First-principles data

Formula, Symmetry, System, Functional, Remark, Result
elemental silver (Ag), Fm-3m, "vacancy-assisted diffusion of substitutional Ru on Ag sites, path: the lowest for long-range travel", DFT-PBEsol, -, diffusion energy barrier 1.45 eV
bare W(110) surface, -, "dicarbonyl(cyclopentadienyl)cobalt adsorbed, surface cell area 1.13 nm²", RPBE//r²SCAN+rVV10, not checked against measurements; the adsorbed molecule has a nearly broken bond, non-dissociative adsorption energy (negative if bound) -2.08 eV
the product complex of the gas-phase ligand exchange TaF5 + SiH2Cl2 → TaClF4 + SiH2ClF, -, singlet, PW6B95-D3(BJ)//ωB97X-D3(BJ), not checked against measurements, enthalpy relative to the separated reactants at 298 K -49.0 kJ mol⁻¹
α-cristobalite SiO₂(101) with a single-silanol surface concentration of 4.9 × 10¹⁴ cm⁻², -, "reaction O-Si(OEt)3* + H → O-Si(OEt)2(OCHMe)* + H2 (hydrogen abstraction by a radical; following O-H* + Si(OEt)4 → O-Si(OEt)3* + EtOH; the grafted Si is bonded to one O of the surface), cell area 1.63 nm²", r²SCAN+rVV10, -, H-H distance at the transition state (a bond that the reaction forms) 0.99 Å; TS bond length of the scissile C-H bond 1.30 angstrom; lower bound on the imaginary frequency of the transition state 1097 cm-1
Pd at the coincidence interface of Cu(111) with N-terminated WC-type TaN(0001), -, "one solute atom per 0.66 nm², matched at 4:3 surface cells, rotated by 30°, TaN strained by -0.6% and -0.6%", DFT-r2SCAN, "not checked against measurements; an idealized interface, with no sites tried inside the TaN; the fracture surfaces are metastable", "solute free-surface segregation energy, Cu fracture surface vs bulk Cu substitutional site (negative if favourable) -0.18 eV"
a-InGaZnO (In:Ga:Zn = 2:1:1), -, "In atom (bonded to 5 O; 3.25 Å from the defect) at interstitial H (charge +1; as a hydroxyl; nearest metals Zn at 2.3 Å, Ga at 2.4 Å, Zn at 2.9 Å, Zn at 3.0 Å and In at 3.0 Å)", DFT-r2SCAN, "not checked against measurements; a learned potential made the glass; the structure isn't a minimum in HSE06; without the cell's charged background, about 0.2 eV higher per unit of positive charge; with the core hole its sign may differ", "In 1s binding energy shift in the initial-state approximation, relative to the In mean in the pristine film -0.11 eV; change in the atom's initial-state In 1s binding energy on introducing the defect 0.08 eV"
interstitial O in amorphous In-Zn oxide (In:Zn = 1:1), -, "at a site where it rests at charge 0 as a peroxide ion, with O bonded to Zn at 1.94 Å, In at 2.22 Å, Zn at 2.38 Å, and O bonded to Zn at 1.95 Å, In at 2.28 Å, Zn at 2.47 Å", DFT-HSE06, "a learned potential made the glass; not checked against measurements, and a related check on crystals missed; a single hole may be bound too weakly; one site in one model", trap depth E_c − E_t (0/-1) 0.00 eV; trap depth E_c − E_t (-1/-2) 1.01 eV; trap level E_t − E_v (0/-1) 2.00 eV; trap level E_t − E_v (-1/-2) 0.99 eV
clean (100) surface of TiN, -, "reaction [C5H4N]* + Ru(chd)(CO)3 → [C5H4N]Ru(chd)(CO)2* + CO (Ru(chd)(CO)3 = tricarbonyl(1,3-cyclohexadiene)ruthenium) at a full inhibitor layer of pyridine (bound by pyridine → C5H4N* + ½ H2; 4.5 per nm²), less one molecule per cell,, surface cell area 1.78 nm²", rev-vdW-DF2//r²SCAN+rVV10, not checked against measurements; a spectator ligand has slipped on or left its metal; other bonds change too, "E(adsorbed products) − E(separated reactants) 1.03 eV; overall reaction energy, separated reactants to separated products 1.17 eV"